{"compound": "K2S2O5", "space_group": "P21/m", "system": "(010) slab, film thickness 12.3 Å", "method": "DFT-LDA", "calculated VBM–CBM gap [eV]": 3.11}
{"compound": "Rb3Na2AuSb2", "space_group": "R-3m", "system": "antimony-site silicon (Si_Sb), on 1 of 8 sublattice sites", "method": "DFT (r2SCAN)", "calculated widest band gap in the vicinity of the Fermi level [eV]": 0.844, "calculated energy separation between the highest filled and lowest empty states [eV]": 0.000}
{"compound": "Ti4CoSn", "space_group": "P4/mcc", "system": "(101) slab, film thickness 4.0 Å", "method": "r²SCAN+rVV10", "DOS within ~0.2 eV of E_F [states/eV per atom]": 1.206}
{"compound": "Zr4BTe4", "space_group": "C2/m", "system": "(010) slab, film thickness 5.6 Å", "method": "N12", "remark": "doubtful: it includes the strain energy of another functional's geometry", "surface energy σ [J/m2]": 1.09}
{"compound": "CoPdZn6", "space_group": "P4/mmm", "system": "neutral cobalt vacancy (V_Co), 32-atom host supercell, chemical potentials taken from the elemental phases", "method": "r²SCAN+rVV10", "defect formation enthalpy ΔH_f [eV]": -0.04}
{"compound": "HfPtAl", "space_group": "P-62m", "system": "(10-10) surface, 12.3 Å film", "method": "DFT (PBEsol)", "surface energy σ [J/m2]": 2.30}
{"compound": "TaNbWSi6", "space_group": "Fmm2", "method": "PET-OMat-S (machine-learned potential)", "ΔH_f [eV/atom]": -0.38}
{"compound": "Mg4Pd2Ag3", "space_group": "P-3m1", "method": "EAM (force field)", "lowest zone-center optical phonon frequency (negative if imaginary) [cm⁻¹]": 56.77}
{"compound": "CaIrIn4", "space_group": "Pmma", "system": "(001) slab, film thickness 7.4 Å", "method": "DFT-LDA", "E_vac − E_F [eV]": 3.23}
{"compound": "KBC4N4", "space_group": "I41/a", "system": "neutral C vacancy, 40-atom cell, from the pure elements", "method": "DFT (PBEsol)", "defect formation enthalpy ΔH_f [eV]": 2.67}
{"compound": "SiGe", "space_group": "P21/m", "system": "(010) surface, 5.9 Å film, hydrogen-capped", "method": "hybrid DFT (HSE06)", "calculated E_g (direct) [eV]": 2.114}
{"compound": "InSiS3", "space_group": "C2/m", "method": "r²SCAN+rVV10", "electron effective mass [m_0]": 0.45}
{"compound": "UO2", "space_group": "Fm-3m", "method": "DFT (PBEsol)", "maximum site-projected spin moment [μB]": 1.960, "lab value": "ordered moment = 1.74 μB (fluorite, for U)"}
{"compound": "HfTiCr4", "space_group": "F-43m", "system": "neutral chromium-on-hafnium antisite defect (Cr_Hf), 24-atom host supercell, chemical potentials taken from the elemental phases", "method": "DFT-LDA", "remark": "doubtful: it includes the strain energy of another functional's geometry", "defect formation enthalpy ΔH_f [eV]": 1.90}
{"compound": "Ni8AgCu4Sn3", "space_group": "Pmmm", "system": "Mn substituting for Ni (next to 2 Ag, 4 Cu, 4 Ni and 2 Sn), 1 in 16", "method": "r²SCAN+rVV10", "substitution energy [eV]": -0.01}
{"compound": "HfTa2TiO8", "space_group": "Cm", "system": "neutral oxygen vacancy (V_O) (site 7 of 8), 36-atom host supercell, chemical potentials taken from the elemental phases", "method": "SevenNet-0 (machine-learned potential)", "defect formation enthalpy ΔH_f [eV]": 5.78}